First-principles data

With LAK, we obtain for monoclinic K2 Rh2 S3 Se1 [Cm, monoclinic] (remark: doubtful: it includes the strain energy of another functional's geometry) a ΔH$_{mix}$ relative to KRhSe$_{2}$ (P$\bar{3}$m1) and KRhS$_{2}$ (P$\bar{3}$m1) of 7.995 meV/atom.